First-principles data

Crystal	Symmetry	Theory	Density of states within about 0.4 eV of the Fermi level [states/eV per atom]
orthorhombic ordered HfSTe0.5Se0.5	Imm2	DFT (LDA)	0.140